First-principles data

When a Hf dopant on a Ta site in MoW6Ta (P4/mmm) (substituted fraction x = 1/4) is calculated with r²SCAN, the substitution energy is 0.44 eV.
We ran r²SCAN+SOC on a Ga dopant on a Zn site in SnInZn (F-43m) (substituted fraction x = 1/8) (remark: doubtful: it includes the strain energy of another functional's geometry) and found that its substitution energy is 0.15 eV.
We ran r²SCAN on a substitutional Zr dopant in bcc vanadium (substituted fraction x = 1/32) and found that its substitution energy is 1.03 eV.
When a Ge dopant on a Ga site (site 2 of 3) in Ga6InAs7 (Imm2) (substituted fraction x = 1/12) is calculated with LDA (remark: doubtful: it includes the strain energy of another functional's geometry), the substitution energy is 1.18 eV.
We ran HSE on a Ca dopant on a K site in K2B2ZrO6 (R-3m) (substituted fraction x = 1/8) (remark: doubtful: it includes the strain energy of another functional's geometry) and found that its substitution energy is 0.80 eV.
When a Zr dopant on an Y site in ZnAgYLa (P4mm) (substituted fraction x = 1/8) is calculated with PET-OMat-S (machine-learned potential), the substitution energy is 0.76 eV.
When a Sn dopant on an In site in InAu2Hf2 (P4_2/mnm) (substituted fraction x = 1/8) is calculated with HSE (remark: doubtful: it includes the strain energy of another functional's geometry), the substitution energy is 0.32 eV.
When a Ta dopant on an Y site (14-fold site) in Ir3Y5 (P6_3/mcm) (substituted fraction x = 1/20) is calculated with r²SCAN+SOC (remark: doubtful: it includes the strain energy of another functional's geometry), the substitution energy is 0.79 eV.
We ran GGA-PBEsol on a Fe dopant on an Ag site in L12 AgPt3 (Pm-3m) (substituted fraction x = 1/8) and found that its substitution energy is -0.84 eV.
We ran r²SCAN on a Zn dopant on an In site in In2Hf4BN (P-3m1) (substituted fraction x = 1/8) and found that its substitution energy is 0.71 eV.
When a Cd dopant on a Ga site in GaY3O (Cmcm) (substituted fraction x = 1/6) is calculated with HSE (remark: doubtful: it includes the strain energy of another functional's geometry), the substitution energy is 0.92 eV.
When a Zr dopant on a Ti site in Co2IrTi (P4/mmm) (substituted fraction x = 1/8) is calculated with r²SCAN, the substitution energy is 0.50 eV.